DFT results

1. Zr2CoCaO6 in R-3, No. 148, (0001) surface, on: cation: DFT-r2SCAN adsorption energy of atomic oxygen on a metal or metalloid cation 2.40 eV